Computed values

Co incorporated on the In sublattice in indium monophosphide (defect charge -1, spin moment 3 μB, phonon-electron scattering not included) was studied in HSE06 (partly with r2SCAN force constants) + T-matrix and Boltzmann transport (remark: the same calculation in r2SCAN missed its lab check on dopants that give free carriers; the defect's scattering is probably a little low; leaves out scattering by the defect's spin or reorientation), where its defect density threshold for 10% suppression of κph at room temperature equals 1.1e+19 cm⁻³ and its defect density threshold for 50% suppression of κph at room temperature equals 1.5e+20 cm⁻³. Ag incorporated on the C sublattice in 4H-carborundum (4H structure, h site of the C sublattice, defect charge +3, scattering by free carriers omitted, mean over directions) was studied in PBEsol (partly with r2SCAN force constants) + T-matrix and Boltzmann transport (remark: the same calculation in r2SCAN missed its lab check on dopants that give free carriers; the defect's scattering is probably a little low; from a small supercell, whose images affect the defect strongly), where its defect density threshold for 10% suppression of κph at room temperature equals 2.6e+18 cm⁻³ and its defect density threshold for 50% suppression of κph at room temperature equals 4.4e+19 cm⁻³.